DFT results

Task: estimate the r2SCAN result for the Sc7Hg4B12 (0001) surface (P-6m2).
Answer: WF 4.39 eV

Q: What does r2SCAN give for ZrGa2Ge (Cmcm)?
A: The heat of formation is -0.42 eV/atom.

Q: What does r2SCAN give for Ti6PdGe (Pm-3)?
A: The bulk modulus is 137 GPa.

Task: estimate the r2SCAN+rVV10 result for the neutral Sb vacancy (V_{Sb}) in Y5Ag2Sb2 (Cmce) (Sb-rich).
Answer: formation energy E_f 3.81 eV

Q: What does r2SCAN+U give for the Y2NiHfO6 (010) surface (P21/c)?
A: The surface energy γ is 1.50 J/m².

Q: What does vdW-DF3-opt2 give for AsP3 (Pm)?
A: The net magnetic moment μ is 0.00 μB/atom.

Q: What does GW (G0W0@r2SCAN) give for Cs4SrHgF8 (P4/mbm) (start: r²SCAN)?
A: The calculated band gap Eg is 5.40 eV.

Q: What does r2SCAN give for Y4Sb3O (C2/m)?
A: The shear modulus G is 32 GPa and the elastic modulus is 79 GPa.

Task: estimate the r2SCAN+U result for the (001) facet of Cu2O (copper(I) oxide) (Aem2).
Answer: surface energy γ 0.83 J/m²

Q: What does r2SCAN give for the HfRe (221) surface (Pm-3m)?
A: The WF is 4.19 eV.

Q: What does r2SCAN give for the (0001) surface of Co8Ga7Ge5 (P3m1) (slab: large)?
A: The r²SCAN adsorption energy of C is 3.34 eV, the ΔE_ads(CH3) at the r²SCAN level is 0.62 eV and the E_ads(C) − E_ads(CH3) (r²SCAN) is 2.71 eV.

Task: estimate the HSE06 result for Na8HfGe4Se12 (P2).
Answer: calculated band gap Eg 2.37 eV

Task: estimate the r2SCAN result for the (105) surface of NdFe2Si2 (I4/mmm).
Answer: WF 3.34 eV

Task: estimate the HSE06 result for ordered In0.5Al0.5P (P-4m2).
Answer: calculated band gap Eg 2.26 eV
When In0.5Al0.5P (alloy, F-43m) is measured, the smallest direct gap is 2.61 eV (film, 6e+17 carriers per cm³, p-type cladding layer in laser structure, photoreflectance).

Q: What does r2SCAN give for the ordered K0.25Na0.75 (0001) surface (P63/mmc)?
A: The surface energy γ is 0.18 J/m².

Q: What does r2SCAN+rVV10 give for Pb2CdS3 (P3m1)?
A: The bulk modulus is 67 GPa.

Task: estimate the HSE06 result for PbZr3O8 (I-42m).
Answer: calculated band gap Eg 3.59 eV

Task: estimate the the study of a defect (r2SCAN, against HSE06's band edges) result for interstitial H in Zn3SeS2 (Cc).
Answer: E_form (mid-gap Fermi level, growth conditions favoring the defect) 2.06 eV

Q: What does r2SCAN give for the (112) surface of Pb4LaTe5 (I4/mmm)?
A: The WF is 3.16 eV.

Task: estimate the r2SCAN+rVV10 result for ThTe2 (Pnma).
Answer: net magnetic moment μ 0.00 μB/atom

Q: What does r2SCAN+rVV10 give for Ba2GdO3I (P4/nmm)?
A: The mean atomic volume is 23.0 Å³ per atom.

Task: estimate the r2SCAN+rVV10 result for HfRe2N6 (I41/amd).
Answer: heat of formation -0.21 eV/atom

Q: What does HSE06 give for B8SbAs7 (F-43m)?
A: The calculated Eg^SOC is 1.58 eV.

Q: What does r2SCAN give for Sc7ZrN8 (Fm-3m)?
A: The shear modulus G is 173 GPa and the elastic modulus is 411 GPa.